DFT results

## InSc3Li4Te8 (space group #12)
r2SCAN results
energy of mixing from LiScTe2 and LiInTe2 in the Pnnm structure: 7.663 meV/atom

## Li2ScInTe4 (space group Fdd2)
r2SCAN results
energy of mixing from LiScTe2 and LiInTe2 in the Pnnm structure: 12.96 meV/atom